When In6P5As in C222 (+3% (001) biaxial strain, out-of-plane dimension fixed) is calculated with GFN1-xTB (tight binding), the energy difference ΔE with respect to the unstrained lattice is 19.46 meV atom⁻¹ and the average in-plane stress (σxx + σyy)/2 (tensile > 0) is 3.637 GPa.
We ran GFN1-xTB (tight binding) on TiS2 in P-3m1 (-1.2% uniaxial strain along [1-100]) (remark: doubtful: it relaxed to a cell whose proportions differ from the given one's by over 8%) and found that its electronic density of states near the Fermi level (within about 0.2 eV) is 0.338 states/eV per atom, its mean Fermi speed is 1.020 10⁵ m/s, its energy difference ΔE with respect to the unstrained lattice is 0.574 meV atom⁻¹ and its σ_uniaxial (tensile > 0) is -1.176 GPa.
When SnPdCu2 in P21/m (biaxially strained by -1% in the (001) plane) is calculated with r2SCAN, the mean atomic volume is 14.7 Å3/atom.
We ran PBE on Zr2PbCaO6 in P4mm (remark: doubtful) and found that its hole conductivity effective mass (directional harmonic mean) is 1.032 m₀.
When AlGa2As3 in Cm (Cm ordering, 50% unlike pairs) is calculated with PBE, the total energy minus that of the Cm configuration in which 44% of pairs are unlike is 0.310 meV atom⁻¹.
When a nanosheet of ZrHf2S2Se4 (ε_biax = +2% in plane) is calculated with r2SCAN, the E_vac − E_CBM is 5.03 eV.
We ran PBEsol on wurtzite LiF in P63mc and found that its calculated smallest direct gap is 7.591 eV. When LiF (Fm-3m) is measured, the band gap is 13.7 eV (single crystal, direct).
When SnRh2 in Pnma (+2% strain along [010], no Poisson relaxation) is calculated with r2SCAN, the mean NN distance is 2.675 angstrom, the smallest first-neighbour distance of tin is 2.659 angstrom and the maximum distance from Sn to its first-shell neighbors is 2.969 angstrom.